Simulation summary

We ran DFT-r2SCAN on TaW₃S₈ (Pmm2) ((010) plane strained biaxially by -1%) and found that its density of states within about 0.4 eV of the Fermi level is 0.206 states/eV per atom. When Fe₂CoAl (P4/mmm) ([110]–[001] shear strain: +3%) is calculated with MACE-MPA-0 (machine-learned potential) (remark: doubtful: it relaxed to a cell whose proportions differ from the given one's by over 8%), the energy relative to the unstrained cell is 4.600 meV/atom and the shear stress is 4.099 GPa. When AlGaAs₂ (Pmc2₁) is calculated with DFT-HSE06, the calculated band gap is 1.78 eV. When YAl₅N₆ (R32) is calculated with LAK, the calculated band gap is 3.05 eV.